Computed values

* low-density amorphous InGaZnO4 (4.75 g/cm³), Ga atom (bonded to 4 O; 3.93 Å from the defect) at an O vacancy holding two H (charge 0; as two H on metals; the missing O was bonded to 2 In and 1 Zn; nearest metals In at 2.1 Å, In at 2.5 Å, Zn at 2.5 Å, Zn at 2.6 Å and Zn at 3.7 Å): r²SCAN (remark: such values missed their lab check; a learned potential made the glass) quadrupole coupling C_Q of ⁷¹Ga -17.2 MHz, field-gradient asymmetry η 0.84